r2SCAN+rVV10 run on Br-terminated Si(100)-(2×1) (one Br per dimer atom), etch step (*Si)2(*SiBr)SiBr + HCl(g) → (*Si)2SiBrCl + *SiHBr (HCl breaking the Si-Si dimer bond), simulation cell of 1.18 nm² (remark: its k-points omit Γ, so the gap may be too wide) finished: highest occupied level of the slab (before the step, relative to vacuum) = -5.95 eV, lowest unoccupied level of the slab (before the step, relative to vacuum) = -4.47 eV
r2SCAN+rVV10 run on a-SiO2 with 4.1 Si-CH3 groups/nm², etch step (*O)2Si(CH3)2 + HF(g) + H2O(g) → (*O)SiF(CH3)2 + *OH + H2O(g) (HF breaking the Si-O back bond, with H2O as the proton's relay), at the Si atom initially bonded to two O (1.64, 1.65 Å) and two C (1.84, 1.85 Å), 1.65 Å bond cleaved, 1.45 nm² surface cell (remark: may include the release of crowding strain; one patch of a glass that a learned potential made; one site of one small amorphous model) finished: highest occupied level of the slab (after the step, with any gaseous product gone, relative to vacuum) = -7.33 eV, lowest unoccupied level of the slab (after the step, with any gaseous product gone, relative to vacuum) = -1.28 eV, change in the cell's outward dipole (after the step, with any gaseous product gone, from the surface before the step) = -0.14 e Å
r2SCAN+rVV10 run on Cl/Si0.5Ge0.5(100)-(2×1) at a coverage of one Cl on each dimer atom, etch step (*Ge)(*Si)GeCl2 + Cl2(g) → (*Ge)GeCl3 + *SiCl (Cl2 breaking the Ge-Si back bond; once the site has reacted with 1 Cl2), at the Ge that starts bonded to Cl at 2.18, Cl at 2.27, Si at 2.44 and Ge at 2.52 Å, whose 2.44 Å bond breaks, 1.22 nm² cell (remark: includes the strain of a crowded layer; its k-points omit Γ, so the gap may be too wide; one random arrangement of the alloy) finished: highest occupied level of the slab (before the step, relative to vacuum) = -6.28 eV, lowest unoccupied level of the slab (before the step, relative to vacuum) = -4.85 eV, highest occupied level of the slab (after the step, with any gaseous product gone, relative to vacuum) = -6.55 eV, lowest unoccupied level of the slab (after the step, with any gaseous product gone, relative to vacuum) = -5.02 eV
r2SCAN+rVV10 run on hydroxylated monoclinic HfO2(-111), with 2.3 terminal OH and 2.3 bridging OH per nm², after adsorbing 1.5 HF per nm², 1.31 nm² cell finished: highest occupied level of the slab (relative to vacuum) = -6.68 eV, lowest unoccupied level of the slab (relative to vacuum) = -1.86 eV
r2SCAN+rVV10 run on amorphous Si3N4 slab bearing 4.3 NH2 and 4.3 NH per square nanometer of surface, etch step (*N)3Si(NH2) + HF(g) + NH3(g) → (*N)2SiF(NH2) + *NH + NH3(g) (HF breaking the Si-N back bond, with NH3 as the proton's relay), surface Si with pre-reaction bonds to N of 1.73, 1.73, 1.79 and 1.79 Å, of which the 1.79 Å one breaks, lateral cell area 1.16 nm² (remark: one patch of a glass that a learned potential made; one site of one small amorphous model; the surface is metastable, as it has a lower form) finished: highest occupied level of the slab (before the step, relative to vacuum) = -4.52 eV, lowest unoccupied level of the slab (before the step, relative to vacuum) = -0.78 eV